Computed values

| compound | symmetry | method | result |
|---|---|---|---|
| RbKPaCl6 | P-31c, No. 163 | r2SCAN+rVV10 shifted to the HSE06 gap | refractive index at long wavelengths 1.58; electronic permittivity 2.48; refractive index at 589 nm 1.59; birefringence at long wavelengths 0.014; birefringence at 589 nm 0.015; Abbe number 48 |
| Na3Nd2SmTe6 | C2/m, No. 12 | r2SCAN+rVV10 shifted to the HSE06 gap | refractive index at long wavelengths 2.65; electronic permittivity 7.01; refractive index at 589 nm 3.05; birefringence at long wavelengths 0.173; birefringence at 589 nm 0.327; onset of direct absorption at 1 per μm 2.68 eV |
| Sr2LaPaBi4 | P2/m, No. 10 | r2SCAN+rVV10 shifted to the HSE06 gap | refractive index at long wavelengths 4.11; electronic permittivity 16.9; refractive index at 589 nm 3.35; birefringence at long wavelengths 0.418; birefringence at 589 nm 0.337; onset of direct absorption at 1 per μm 0.56 eV |
| Cs2HfI6 | Fm-3m | r2SCAN+rVV10 shifted to the HSE06 gap | refractive index at long wavelengths 2.08; electronic permittivity 4.34; refractive index at 589 nm 2.21; Abbe number 9.7; onset of direct absorption at 1 per μm 3.20 eV; theoretical onset above band gap 0.17 eV |
| K2SnAs2 | Ibam, No. 72 | r2SCAN+rVV10 shifted to the HSE06 gap | refractive index at long wavelengths 2.56; electronic permittivity 6.54; refractive index at 589 nm 3.11; birefringence at long wavelengths 0.357; birefringence at 589 nm 0.340; onset of direct absorption at 1 per μm 2.08 eV |
| Tl3LaNp2S6 | C2/m | r2SCAN+rVV10 shifted to the HSE06 gap | refractive index at long wavelengths 2.67; electronic permittivity 7.11; refractive index at 589 nm 3.10; birefringence at long wavelengths 0.173; birefringence at 589 nm 0.586; onset of direct absorption at 1 per μm 2.30 eV |
| KBaCuBr4 | P21/m | r2SCAN+rVV10 shifted to the HSE06 gap | refractive index at long wavelengths 1.82; electronic permittivity 3.31; refractive index at 589 nm 1.86; birefringence at long wavelengths 0.040; birefringence at 589 nm 0.044; Abbe number 31 |
| SrMo2O4(AsO4)2 | P21/c, No. 14 | r2SCAN shifted to the HSE06 gap | refractive index at long wavelengths 1.95; electronic permittivity 3.78; refractive index at 589 nm 1.99; birefringence at long wavelengths 0.124; birefringence at 589 nm 0.131; Abbe number 26 |